When B3P2Sb (P-4m2) is calculated with r2SCAN+SOC, the V/N is 13.6 Å^3/atom. When RuPtO₄ (Cmmm) is calculated with HISS (remark: doubtful: the run may have ended in a false, metastable or unconverged electronic or spin state), the calculated band gap Eg is 0.53 eV. When CoNi₂Zn₃ (P4/mmm) is calculated with PET-OMat-S (machine-learned potential) (remark: without LO-TO splitting), the ω_max(Γ) is 250 1/cm. We ran rev-vdW-DF2 on Nb₂CSe₂ (R3̄m) and found that its E_form is -0.86 eV per atom.